Computed values

| crystal | symmetry | system | theory | remark | result |
|---|---|---|---|---|---|
| LN-type O3TiZn | - | [0001] axis strained uniaxially by -3% | PBEsol+DMFT | - | maximum long-time d-shell magnetic moment in the paramagnetic phase 0.031 μ_B; maximum short-time (τ = 0) d-shell moment 1.166 μ_B |
| orthorhombic Nb2RuTaW2 | Cmmm | - | PET-OMAD-S (machine-learned potential) | - | V/N 16.2 A^3/atom |
| La3Tl3S3Te2Se | Cm | - | PET-OMat-S (machine-learned potential) | - | aggregate shear-wave velocity VS 1.562 km s⁻¹; Debye temperature ΘD from the average sound velocity 160.9 K |
| cubic Br2Ca | Fm-3m | - | HSE06+BSE | - | refractive index n at 589 nm with electron-hole interaction 2.077 |
| orthorhombic AlAsOZn | Pca2_1 | - | PBEsol0 | - | theoretical bandgap energy 2.14 eV |
| tetragonal NbNi | P4/mmm | - | r²SCAN+SOC | - | theoretical bandgap energy 0.00 eV |
| orthorhombic Ba2Ge6PdPt | Amm2 | - | MACE-MPA-0 (machine-learned potential) | - | heat of formation -0.60 eV per atom |
| tetragonal AsB5N2P2 | I-4m2 | - | GFN1-xTB (tight binding) | - | aggregate shear-wave velocity VS 6.618 km s⁻¹; Debye temperature ΘD from the average sound velocity 1017 K |
| NbF4 | I4/mmm | - | HSE06 | - | theoretical bandgap energy 0.00 eV |
| Hg4ZnSe5 | R3m | - | r2SCAN | without LO-TO splitting | highest optical phonon frequency at Γ 215 cm^-1 |
| chalcopyrite As2CdSn | - | +1.6% biaxial strain parallel to (110) | N12 | - | V/N 28.6 A^3/atom |
| tetragonal Al4AsBi2Sb | I-4 | - | HSE06 | - | V/N 28.8 A^3/atom |
| tetragonal CsGaTe2 | P4_2/m | - | LDA | - | electron band mass 0.48 m₀ |
| monoclinic Ge2PtS6 | C2/m | - | r²SCAN+rVV10 | - | wavenumber of the lowest-lying optical phonon at the Brillouin zone centre (negative if imaginary) 94.89 cm^-1 |
| rhombohedral MoPd3 | R-3m | shear strain of +6.75% between the [1-100] and [11-20] directions | r2SCAN | - | average nearest-neighbour interatomic distance 2.684 Å; shortest Pd nearest-neighbour distance 2.684 Å; maximum distance from Pd to its first-shell neighbors 2.855 Å |
| tetragonal Ag2BaSe4Si | I-42m | +0.5% biaxial strain parallel to (001) | PET-OMAD-S (machine-learned potential) | - | V/N 25.4 A^3/atom |
| rhombohedral F3LiPb | R3m | - | LDA | - | V/N 11.4 A^3/atom |
| triclinic BrCl3ORbV | P1 | - | PBEsol | - | calculated density 3.066 g/cm3; average nearest-neighbour interatomic distance 2.234 Å; a 4.724 Å; lattice constant b 6.333 Å; c-axis length 6.952 Å; mean Br NN distance 2.407 Å |
| LaSbO4 | I41/a | - | DD-RSH-CAM | - | theoretical Eg^dir 6.061 eV |
| triclinic Cl3Ga | P-1 | 1.5 GPa | GW (G0W0 from r²SCAN) | - | theoretical bandgap energy 6.75 eV |
| Ti4PdAg3 | P4/mmm | on the lattice of Sc4PdAg3 | LDA | - | net magnetization 0.17 Bohr magnetons per atom |
| tetragonal LiMoNaO4 | I-4 | - | r2SCAN | - | electron band mass 3.08 m₀ |
| Ba10SrLa | I4/mmm | - | PBEsol+SOC | - | DOS within ~0.4 eV of EF 1.468 states/eV per atom |
| rhombohedral HfN2Zn | R-3m | - | r2SCAN | - | heat of formation -1.15 eV per atom |